PBEsol+SOC run on AgP₂VS₆, Sb_P defect in a sheet, 1 in every 4 substituted (remark: not the ground state) finished: net spin moment of the cell = 4 μB, largest spin moment on one atom = 1.819 μB, largest orbital moment on one atom, in size = 0.053 μB
PBEsol run on Ra₂ScSbO₆ (Fm3̄m, No. 225), Mg_Sc defect, 1 in every 4 substituted (remark: doubtful) finished: net spin moment of the cell = 0.293 μB, largest spin moment on one atom = 0.023 μB
r2SCAN run on Te₄O₉ (R3̄, No. 148), Bi_Te defect (6-fold site), 1 in every 8 substituted finished: net spin moment of the cell = 1 μB, largest spin moment on one atom = 0.072 μB
PBEsol run on ZnAl₂GeN₄ (I4̄2m, No. 121), B_Ge defect, 1 in every 5 substituted finished: net spin moment of the cell = 1 μB, largest spin moment on one atom = 0.096 μB
r2SCAN run on Ga2Al3P3Sb2 (Imm2), neutral Ga-on-P antisite (next to 4 Al), 30-atom cell (remark: doubtful) finished: net spin moment of the cell = 0.333 μB, largest spin moment on one atom = 0.062 μB
WC run on ScInN₂ (C2/c, No. 15), neutral Nᵢ defect, 32-atom simulation cell finished: net spin moment of the cell = 1 μB, largest spin moment on one atom = 0.260 μB
PBEsol run on MgHgZn₂Te₄ (I4̄, No. 82), Ga_Zn defect (site 1 of 2), 1 in every 8 substituted (remark: doubtful) finished: net spin moment of the cell = 0.243 μB, largest spin moment on one atom = 0.044 μB
HLE17 run on RbMg₄P₂As (P4/mmm, No. 123), neutral V_Mg defect, 32-atom simulation cell finished: net spin moment of the cell = 2.001 μB, largest spin moment on one atom = 0.373 μB
SOGGA run on Mg₂BeCdS₄ (R3m, No. 160), In_Cd defect (site 1 of 2), 1 in every 6 substituted (remark: doubtful: the moment doesn't fit the electron count, so bands are partly filled on this k-mesh) finished: net spin moment of the cell = 0.778 μB, largest spin moment on one atom = 0.201 μB
PBEsol+D3(BJ) run on Se₂S (P2₁, No. 4), Sb_Se defect (site 2 of 2), 1 in every 24 substituted finished: net spin moment of the cell = 0.999 μB, largest spin moment on one atom = 0.261 μB
LDA (VWN) run on CrSeI (P2₁/m, No. 11), Sb_Se defect, 1 in every 8 substituted finished: net spin moment of the cell = 23 μB, largest spin moment on one atom = 2.863 μB
mTASK run on In2Ga2P3As (P3m1), neutral In-on-P antisite (site 5 of 6), 48-atom cell (remark: doubtful) finished: net spin moment of the cell = 0.250 μB, largest spin moment on one atom = 0.029 μB
r2SCAN run on CuCd₂GaS₄ (Cm, No. 8), Ge_Ga defect, 1 in every 4 substituted (remark: doubtful) finished: net spin moment of the cell = 0.333 μB, largest spin moment on one atom = 0.057 μB
optB88-vdW run on Ca₃Sn₂O₇ (Cmc2₁, No. 36), N_O defect (next to 2 Ca and 2 Sn), 1 in every 14 substituted finished: net spin moment of the cell = 1 μB, largest spin moment on one atom = 0.832 μB
PBEsol run on TiCo₄Cu (F4̄3m, No. 216), Pt_Cu defect, 1 in every 4 substituted (remark: doubtful) finished: net spin moment of the cell = 17.45 μB
r²SCAN+rVV10 run on MgP4 (P-1), Pb substituting for P (4-fold site), 1 in 24 finished: net spin moment of the cell = 0.999 μB, largest spin moment on one atom = 0.180 μB
PBEsol run on BaIn2Te4 (Cccm), P substituting for Te (site 1 of 2), 1 in 16 (remark: doubtful) finished: net spin moment of the cell = 0.256 μB, largest spin moment on one atom = 0.091 μB
r²SCAN+D3(BJ)-ATM run on Ga₂Al₂NP₃ (P3m1, No. 156), C_P defect (next to 1 Al and 3 Ga), 16.7% C doping (remark: doubtful) finished: net spin moment of the cell = 0.139 μB, largest spin moment on one atom = 0.039 μB
PBEsol run on wurtzite-stannite Cu₂HgSiS₄, Mn_Hg defect, 1 in every 4 substituted finished: net spin moment of the cell = 5 μB, largest spin moment on one atom = 4.073 μB
r2SCAN run on NaHF₂ (Pnnm, No. 58), neutral V_Na defect, 32-atom simulation cell finished: net spin moment of the cell = 1 μB, largest spin moment on one atom = 0.226 μB
r2SCAN run on CaZn₃F₈ (Cm, No. 8), neutral V_Zn defect (site 1 of 3), 36-atom simulation cell (remark: doubtful: two programs disagree under PBEsol) finished: net spin moment of the cell = 2 μB
TM run on baddeleyite-type TiO₂ (P2₁/c, No. 14), W_Ti defect, 1 in every 8 substituted finished: net spin moment of the cell = 2 μB, largest spin moment on one atom = 0.884 μB
r²SCAN+D3(BJ)-ATM run on Cs2PtCl2Br2 (Pmm2), neutral Cl vacancy, 28-atom cell finished: net spin moment of the cell = 1 μB, largest spin moment on one atom = 0.510 μB
PBEsol run on SrLaAgS₂Te (Cmcm, No. 63), Bi_Te defect, 16.7% Bi doping (remark: doubtful: the k-mesh, or the interpolation on it, may be too coarse) finished: net spin moment of the cell = 0.333 μB, largest spin moment on one atom = 0.085 μB
PBEsol run on ZnTiF₆ (P3̄1c, No. 163), vanadium substitutional on Ti, 1 in every 6 substituted finished: net spin moment of the cell = 1 μB, largest spin moment on one atom = 0.825 μB
r2SCAN run on K₅LiSb₂ (R3̄m, No. 166), Cd_Li defect, 1 in every 4 substituted (remark: doubtful) finished: net spin moment of the cell = 0.250 μB, largest spin moment on one atom = 0.019 μB
PBEsol run on GaBAs₂ (P3m1, No. 156), Se_As defect (site 3 of 6), 1 in every 24 substituted (remark: doubtful: the moment doesn't fit the electron count, so bands are partly filled on this k-mesh) finished: net spin moment of the cell = 0.556 μB, largest spin moment on one atom = 0.055 μB
SCAN run on beta-indium(II) selenide, Re at the Se position, 25% Re doping (remark: doubtful) finished: net spin moment of the cell = 0.446 μB, largest spin moment on one atom = 0.118 μB
r²SCAN+rVV10 run on LaBiO₂Te (I4mm, No. 107), Pb_Bi defect, 1 in every 5 substituted (remark: doubtful: the moment doesn't fit the electron count, so bands are partly filled on this k-mesh) finished: net spin moment of the cell = 0.750 μB, largest spin moment on one atom = 0.132 μB
r²SCAN+D3(BJ)-ATM run on Ba5V5O14 (P-3m1), As substituting for O (2-fold site), 1 in 14 finished: net spin moment of the cell = 6 μB, largest spin moment on one atom = 1.794 μB
r2SCAN run on Mg₃Cd₂HgS₆ (Cm, No. 8), Cu_Cd defect (site 2 of 2), 1 in every 6 substituted finished: net spin moment of the cell = 1 μB, largest spin moment on one atom = 0.450 μB
r2SCAN run on RaHfS3 (Pm), neutral Hf interstitial, 30-atom cell (remark: doubtful: the moment doesn't fit the electron count, so bands are partly filled on this k-mesh) finished: net spin moment of the cell = 1.109 μB, largest spin moment on one atom = 0.581 μB